Within r2SCAN+rVV10, MgZnBr4 in C2/m, no. 12 is found to have an effective mass of electrons along the crystallographic b axis of 0.30 m0, a m_e* (16° from [001]) of 0.36 m0 and an effective mass of conduction electrons along a direction inclined 16° to the reciprocal lattice vector a* of 0.62 m0. Y4IrAg3 in R-3m was studied in r2SCAN, where its incompressibility equals 84 GPa. Within r2SCAN, HfNb3C4 in Cmmm, no. 65 is found to have a real part of the relative permittivity at 633 nm of -0.80 and an Im(ε) at 633 nm of 9.4. SrSnGe in P3m1, no. 156 was studied in r2SCAN, where its ħω_p equals 0.94 eV, its Fermi velocity v_F (rms) equals 4.03 ×10⁵ m/s, its ρλ equals 248 ×10⁻¹⁶ Ω m², its minimum plasma frequency equals 0.73 eV, its largest principal plasma frequency equals 1.03 eV and its resistivity × MFP along the best axis equals 212 ×10⁻¹⁶ Ω m². Within r2SCAN, CaBi2TeO8 in Cmmm, no. 65 is found to have a formation energy from the elements of -1.45 eV per atom. Within r2SCAN, TiRhIrIn in F-43m is found to have an average atomic basin volume of titanium from Bader analysis of 9.4 Å^3, an average atomic basin volume of rhodium from Bader analysis of 17.9 Å^3, an average atomic basin volume of iridium from Bader analysis of 21.3 Å^3 and an average atomic basin volume of indium from Bader analysis of 14.2 Å^3. BaSrRu2O8 in R-3, no. 148 was studied in r2SCAN, where its number of electrons in occupied 5p states per Ba atom equals 5.9, its DOS-weighted average of E − E_VBM over occupied Ba 5p states equals -12.14 eV, its number of electrons in occupied 4d states per Ru atom equals 5.4, its DOS-weighted average of E − E_VBM over occupied Ru 4d states equals -5.73 eV, its number of electrons in occupied 2p states per O atom equals 4.8 and its DOS-weighted average of E − E_VBM over occupied O 2p states equals -3.80 eV. Within r2SCAN, Sc5RhPt2 in Pbam is found to have a hyperbolic bandwidth of 0.00 eV and a ⟨ε_2^inter⟩ (800–2500 nm) of 34. Within r2SCAN, ZrTi2In4 in I4/mmm, no. 139 is found to have a density of 7.36 g/cc. ScIr2Al2 in P4/mbm, no. 127 was studied in r2SCAN, where its electric field gradient V_zz at Sc equals 3.01 ×10²¹ V/m², its η_Q(Sc) equals 0.00, its absolute value of the nuclear quadrupole coupling constant of scandium equals 16.0 MHz, its highest Sc NQR frequency equals 3.43 MHz, its electric field gradient V_zz at Al equals -1.28 ×10²¹ V/m² and its η_Q(Al) equals 0.33. Within r2SCAN, Sr2ZnReO6 in P21/c, no. 14 is found to have a Curie temperature T_C of 56 K, a T_MF of 73 K, an asymptotic Curie temperature of 73 K, a spin-wave bandwidth of 73 meV, a magnon stiffness constant D of 183 meV Å² and a micromagnetic exchange constant of 0.59 pJ/m. Ba2AlO3F in P4/nmm was studied in r2SCAN, where its number of electrons in occupied 2p states per F atom equals 5.8 and its DOS-weighted average of E − E_VBM over occupied F 2p states equals -4.49 eV. Ba2Pd6ZnIn in R-3, no. 148 was studied in r2SCAN, where its unscreened intraband plasma energy equals 2.85 eV, its smallest eigenvalue of the unscreened plasma frequency tensor equals 2.10 eV, its plasmonic quality factor −ε_1/ε_2 at 633 nm equals 0.13, its solar absorptance of an opaque sample equals 45 %, its fraction of daylight transmitted by a 10-nm-thick film equals 34 % and its hyperbolic bandwidth equals 0.00 eV. Within r2SCAN, Cr2AsSe in P-6m2 is found to have an Im ε_inter at ħω = 3 eV of 8.3 and an Im ε_inter at ħω = 5 eV of 8.9. Ca3In3Ga in C2/m, no. 12 was studied in r2SCAN, where its mean atomic volume equals 28.0 Å³ per atom. Within r2SCAN, Ag2SbPS4 in Cm, no. 8 is found to have an average Ag Bader charge of 0.41 e, an average Sb Bader charge of 1.25 e, an average P Bader charge of 0.92 e and an average S Bader charge of -0.75 e.